{"formula": "amorphous HfO₂ film surface with an areal OH density of 6.7/nm²", "case": "reaction O-H* + Mo(cht)(CO)3 → O-Mo(CO)3(cht·H)* (Mo(cht)(CO)3 = tricarbonyl(cycloheptatriene)molybdenum), 1.19 nm² slab cell, gas phase at 10 Pa", "xc": "transition-state theory on ωB97M-V//r2SCAN+rVV10", "remark": "r2SCAN+rVV10 missed its lab check on sticking probabilities; a higher saddle may lie on the way; a lower path may exist; one patch of a glass that a learned potential made; the product can fall back, so it assumes a further step that takes 1 s; with estimated vibrations", "log10(net TOF / s⁻¹) at 150 °C, without competing reactions": -11.0, "log10(net TOF / s⁻¹) at 250 °C, without competing reactions": -10.4, "log10(net TOF / s⁻¹) at 350 °C, without competing reactions": -11.3, "log10(net TOF / s⁻¹) at 450 °C, without competing reactions": -12.0}
{"formula": "amorphous SiO₂ film surface with an areal OH density of 4.1/nm²", "case": "HfCl4 adsorbed on a full inhibitor layer of phenylphosphonic acid (bound by PhPO3H2 + OH* → PC6H6O3* + H2O; 3.4 per nm²), less one molecule per cell,, 1.45 nm² slab cell, gas phase at 10 Pa", "xc": "transition-state theory on HSE06-D3(BJ)//r2SCAN+rVV10", "remark": "not checked against measurements; one patch of a glass that a learned potential made; the slab has a lower form; with estimated vibrations", "base-10 logarithm of the equilibrium fractional coverage of the intact adsorbate at 250 °C, without reactions": 0.0}